Tb2NiAs2 [P6_3/mmc]
functional: DFT-r2SCAN
average interband ε₂ between 800 and 2500 nm: 14

NH4Sb(PO4)F·H2O [P-1]
functional: r2SCAN with spin–orbit coupling
bandgap (r2SCAN, SOC included): 4.62 eV